First-principles data

| crystal | symmetry | method | effective mass of holes in the a–b plane [m_0] | m*$_h$,∥c [m_0] |
|---|---|---|---|---|
| CaHf(PO4)2 | P-3m1 | r2SCAN | 10 | 6.3 |